{"compound": "FeNi4", "space_group": "#87", "system": "(1 1 0) slab, Ni termination above Ni and Fe", "method": "r²SCAN", "site-projected magnetic moment of the outermost Ni atoms [Bohr magnetons]": 0.94, "site-projected magnetic moment of the outermost Fe atoms [Bohr magnetons]": 3.10}
{"compound": "Li2CuO2", "space_group": "C2/m", "system": "(100) surface, ending in Li over O", "method": "r²SCAN", "site-projected magnetic moment of the outermost Cu atoms [Bohr magnetons]": 0.63}
{"compound": "CaFePN", "space_group": "#129", "system": "(0 0 1) slab, CaN termination above P", "method": "r²SCAN", "site-projected magnetic moment of the outermost Fe atoms [Bohr magnetons]": 1.52}
{"compound": "BaCo(SeO3)2", "space_group": "#62", "system": "(1 0 0) slab, SeO2 termination above O", "method": "r2SCAN+U", "site-projected magnetic moment of the outermost Co atoms [Bohr magnetons]": 2.56}
{"compound": "SrMnSb2", "space_group": "P4/nmm", "system": "(100) surface, ending in SrMnSb2 over SrMnSb2", "method": "r2SCAN+rVV10", "site-projected magnetic moment of the outermost Mn atoms [Bohr magnetons]": 4.10}
{"compound": "perovskite YCrO3", "system": "(0 0 1) slab, 2 O termination above O", "method": "r2SCAN+U", "site-projected magnetic moment of the outermost Cr atoms [Bohr magnetons]": 2.28}
{"compound": "Tutton's salt Cs2Fe(SO4)2·6H2O", "system": "(1 0 -2) slab, a half layer of H termination above a half layer of H and H", "method": "r2SCAN+U", "site-projected magnetic moment of the outermost Fe atoms [Bohr magnetons]": 3.50}
{"compound": "molysite (FeCl3)", "space_group": "R-3", "system": "(10-17) surface, ending in Cl over Cl and Fe", "method": "r2SCAN+U+rVV10", "site-projected magnetic moment of the outermost Fe atoms [Bohr magnetons]": 3.90}
{"compound": "Na4FeO4", "space_group": "#2", "system": "(1 1 2) slab, O (out of NaO) termination above Na, Na (out of NaO) and NaFe", "method": "r2SCAN+U", "site-projected magnetic moment of the outermost Fe atoms [Bohr magnetons]": 3.04}
{"compound": "MnTiVSe2S2", "space_group": "#8", "system": "(0 1 0) slab, MnTiVSe2S2 termination above MnTiVSe2S2", "method": "r²SCAN", "site-projected magnetic moment of the outermost Mn atoms [Bohr magnetons]": 4.07, "site-projected magnetic moment of the outermost V atoms [Bohr magnetons]": 1.57}
{"compound": "La2ZnRhO6", "space_group": "P21/c", "system": "(11-3) surface, ending in O over 3 O", "method": "r²SCAN", "site-projected magnetic moment of the outermost Rh atoms [Bohr magnetons]": 0.54}
{"compound": "Heusler Pd2MnGe", "system": "(1 1 0) slab, Pd2MnGe termination above Pd2MnGe", "method": "r²SCAN", "site-projected magnetic moment of the outermost Mn atoms [Bohr magnetons]": 4.34}
{"compound": "AlV4S8", "space_group": "F-43m", "system": "(100) surface, ending in 4 S over 2 V", "method": "r²SCAN", "site-projected magnetic moment of the outermost V atoms [Bohr magnetons]": 0.80}
{"compound": "Gd6IrO12", "space_group": "#148", "system": "(11-20) slab, Gd termination above O", "method": "r²SCAN", "site-projected magnetic moment of the outermost Gd atoms [Bohr magnetons]": 6.74, "site-projected magnetic moment of the outermost Ir atoms [Bohr magnetons]": 1.10}
{"compound": "MnCoGa2", "space_group": "#123", "system": "(0 0 1) slab, a half layer of Mn termination above Ga", "method": "r²SCAN", "site-projected magnetic moment of the outermost Mn atoms [Bohr magnetons]": 4.02, "site-projected magnetic moment of the outermost Co atoms [Bohr magnetons]": 0.69}
{"compound": "SrRu2O8", "space_group": "#148", "system": "(0001) slab, O termination above 3 O", "method": "r²SCAN", "site-projected magnetic moment of the outermost Ru atoms [Bohr magnetons]": 0.45}
{"compound": "AgOF", "space_group": "P-1", "system": "(010) surface, ending in F over Ag", "method": "r²SCAN", "site-projected magnetic moment of the outermost O atoms [Bohr magnetons]": 0.47}
{"compound": "GdBi2O4Cl", "space_group": "#123", "system": "(1 1 4) slab, BiO2 termination above GdCl", "method": "r²SCAN", "site-projected magnetic moment of the outermost Gd atoms [Bohr magnetons]": 6.83}
{"compound": "SrZnCr(PO4)2", "space_group": "#2", "system": "(0 1 -1) slab, 2 O termination above O and Cr", "method": "r2SCAN+U", "site-projected magnetic moment of the outermost Cr atoms [Bohr magnetons]": 3.13}
{"compound": "Ca2FePtO6", "space_group": "#14", "system": "(1 0 -1) slab, 2 O termination above O", "method": "r²SCAN", "site-projected magnetic moment of the outermost Fe atoms [Bohr magnetons]": 2.81}
{"compound": "Fe3Al3Si2", "space_group": "#2", "system": "(1 0 -1) slab, FeSi termination above Al", "method": "r²SCAN", "site-projected magnetic moment of the outermost Fe atoms [Bohr magnetons]": 2.58}
{"compound": "orthorhombic SrRuO3", "system": "(1 0 0) slab, 2 O termination above Sr", "method": "r²SCAN", "site-projected magnetic moment of the outermost Ru atoms [Bohr magnetons]": 1.06}
{"compound": "Co(VO)2(PO4)2", "space_group": "#14", "system": "(1 0 -1) slab, V termination above 2 O", "method": "r2SCAN+U", "site-projected magnetic moment of the outermost V atoms [Bohr magnetons]": 0.66, "site-projected magnetic moment of the outermost Co atoms [Bohr magnetons]": 2.51}
{"compound": "CrMoF6", "space_group": "#148", "system": "(11-20) slab, F termination above F and F", "method": "r2SCAN+U", "site-projected magnetic moment of the outermost Cr atoms [Bohr magnetons]": 3.04, "site-projected magnetic moment of the outermost Mo atoms [Bohr magnetons]": 0.99}